With CCSD(T)//PBE0-D3(BJ), we obtain for the gas-phase reaction V(NHMe)4 → VH(NHMe)3 + HN=CH2 (remark: not checked against measurements; the saddle lies below the separated products) an enthalpy of activation, ΔH‡, at T = 298 K for one step of 177.9 kJ mol⁻¹.
With RPBE//rev-vdW-DF2, we obtain for CH₃CHCH/CoAl(110) with mixed Al/Co termination (remark: the same calculation in rev-vdW-DF2 missed its lab check) a formation energy (reference species: CH₄(g), H₂(g)) of 2.98 eV.
Calculations on a C atom (bonded to 3 H and C) of intact adsorbed EtOH on non-crystalline HfO₂ carrying 6.7 OH per nm² of surface (coverage 0.84 per nm²) with HSE06 ΔSCF on r2SCAN+rVV10 geometries (remark: its lab check passed, but had no case like this; one small patch, and a learned potential made the glass) yield a C 1s BE (vs. E_vac of the adsorbate-free surface, one-point calibration to experiment) of 289.73 eV.
With RPBE on r2SCAN geometries, we obtain for dissolved Co in WSi2 (I4/mmm) (rich limits set by the pure elements or spontaneous vacancies, ignoring other compounds) (remark: the same calculation in r2SCAN missed its lab check; may not be converged with the cell's size; the lone guest isn't fully relaxed; this route is in doubt) an equilibrium activation energy for diffusion by the W vacancy mechanism, relative to its most stable site (W-rich limit) of 8.94 eV, a Q (V_Si mechanism, equilibrium, W-rich, from the most stable site) of 1.76 eV, a Q (V_W mechanism, equilibrium, Si-rich, from the most stable site) of 7.86 eV and an equilibrium activation energy for diffusion by the Si vacancy mechanism, relative to its most stable site (Si-rich limit) of 3.41 eV.
With r2SCAN+rVV10, we obtain for a NaCl-type SrO–BaO superlattice with (110) orientation (2 and 1 cation planes in turn, stress-free) (remark: not checked against measurements) an energy relative to 0.667 rock-salt SrO + 0.333 rock-salt BaO of 49.2 meV per formula unit.
With DD-PBE0, we obtain for a-In-Zn-O with an In:Zn atomic ratio of 1:3 (remark: a learned potential made the glass) a high-frequency relative permittivity (ε_∞) of 3.97.
With r2SCAN-D4//PBE0-D3(BJ), we obtain for the gas-phase reaction Zr(MeCp)F3 → Zr(MeCp)F2 + F (remark: not checked against measurements) a DH_298 (bond dissociation enthalpy) of 627.5 kJ mol⁻¹.
With PBE0-D3(BJ), we obtain for gaseous InMe2(tBu) a shortest center-to-ligand In-C distance of 2.166 angstrom, a largest In-C separation between central In and a ligand C of 2.205 angstrom, an IAO atomic charge at the In centre of 0.95 e and a net Bader charge on the In center of 1.21 e.
With harmonic transition-state theory on RPBE//rev-vdW-DF2, we obtain for the reaction NbH(Cp)* → Nb(Cp)* + H* on Si-terminated NbSi2(10-12) a base-10 logarithm of the forward reaction rate constant in s⁻¹ at 200 °C of 8.4, a base-10 logarithm of the forward reaction rate constant in s⁻¹ at 300 °C of 9.3, a base-10 logarithm of the forward reaction rate constant in s⁻¹ at 400 °C of 9.9 and a log10 of the backward rate constant in site⁻¹ s⁻¹ at 300 °C and unit coverages of 8.0.
Calculations on an O atom (bonded to 2 Ga and 1 Zn; 2.97 Å from the defect) at an O vacancy holding one H (charge +1; as H on metal; the missing O was bonded to 2 Ga and 1 Zn; nearest metals Ga at 1.8 Å, Zn at 2.2 Å, Ga at 2.8 Å, Ga at 3.1 Å and Ga at 3.3 Å) in amorphous gallium zinc oxide with an atomic Ga:Zn ratio of 2:1 with r²SCAN (remark: not checked against measurements; a learned potential made the glass; without the cell's charged background, about 0.2 eV higher per unit of positive charge; with the core hole its sign may differ) yield an initial-state ΔBE(O 1s) vs. the O mean in the defect-free film of 0.00 eV and an initial-state O 1s core-level binding energy shift relative to the same atom in the defect-free structure of -0.12 eV.
With r2SCAN+rVV10, we obtain for epitaxial Mo strained to the in-plane lattice of Rh(100) (1 monolayer) an electronic work function (EWF) of 5.05 eV, a closest film–substrate contact to Rh, first film layer of 2.69 angstrom, a net Bader charge per atom of the first layer of 0.32 e, a layer-resolved Hirshfeld spin moment per atom of the top layer, absolute value of 0.00 μ_B and a d-band center (ε_d) of the topmost layer relative to E_F of -0.24 eV.
Calculations on the reaction [C2H5O]* + MoO2Cl2 → Cl* + [C2H5O]MoO2Cl at a full inhibitor layer of ethanol (bound by EtOH + OH* → C2H5O* + H2O; 4.1 per nm²), less one molecule per cell, on non-crystalline TiO₂ with 4.1 surface OH groups per square nanometer (1.46 nm² cell) with rev-vdW-DF2//r2SCAN+rVV10 (remark: not checked against measurements; in the adsorbed product the ligand only bridges to the surface; one patch of a glass that a learned potential made) yield a reaction energy before product desorption, relative to the separated reactants of -1.15 eV.